Calculated properties

Within a mean-field microkinetic model on r²SCAN+rVV10//rev-vdW-DF2 (worse than guessing on published processes), thermal ALD of PtSi on Si-terminated PtSi(011) (axes b < a < c) from Pt(CH3)2(cod), then SiH3CH3 (doses: 10 Pa for 2 s then 100 Pa for 10 s, with 5 s purges, cod: 1,5-cyclooctadiene) (remark: this model missed its lab check; growth from the precursor alone may be false; the model has no sink for the precursor's carbon, so any that stays limits growth; saturation is unsure, as dense layers rebuild the surface; no growth of PtSi, with solid SiC favoured; that may be false, as this functional puts deposition too far uphill; not yet steady) is found to have a net per-cycle Pt growth at 100 °C of 0.00 atoms/nm² and a net per-cycle Si growth at 100 °C of 0.00 atoms/nm².